DFT results

| Crystal | Case | Method | Minimum bond distance r_min(Cu–Cu) [angstrom] | Longest Cu–Cu bond length [angstrom] | Length of the Cu-S bond to the adsorbed species [angstrom] |
|---|---|---|---|---|---|
| bare Cu(111) | surface Cu atom (bonded to 9 Cu, and to S of the adsorbate; 0.1 Å above the adsorbate-free surface's top heavy atom) beside intact adsorbed BuSH, coverage 1.14 per nm² | r2SCAN+rVV10 | 2.54 | 2.58 | 2.33 |